Calculated properties

Within r2SCAN+rVV10, the etch step Cl2(g) → Cl (on 1 Ge) + Cl (on 1 Si) (Cl2 breaking its Cl-Cl bond) on bare Si0.5Ge0.5(100), with buckled dimers (p(2×2)) (simulation cell of 1.22 nm²) (remark: its k-points omit Γ, so the gap may be too wide; one random arrangement of the alloy) is found to have a slab valence band maximum (VBM) including surface states, relative to vacuum, before reaction of -5.29 eV and a LUMO level of the slab before the etch step (E_vac = 0) of -4.72 eV.